First-principles data

r2SCAN+rVV10 run on vanadium and nitrogen co-doped monoclinic HfO2 (P21/c) with cation-site and anion-site dopant fractions of 6.25% and 3.12% respectively, stress-free, Hf30V2O62N2 SQS supercell, one configuration finished: mean BEC of V = 4.45 e, mean BEC of Hf = 5.19 e, mean BEC of O = -2.59 e, mean BEC of N = -2.07 e
r2SCAN+rVV10 run on tetragonal (P42/nmc) ZrO2 doped with V on 12.5% of the cation sites and charge-compensating vacancies on 3.12% of the cation sites, stress-free, Zr27V4O64 SQS supercell, one configuration (remark: the tetragonal cell is distorted, and is tetragonal only on average) finished: mean BEC of V = 5.02 e, mean BEC of Zr = 5.49 e, mean BEC of O = -2.63 e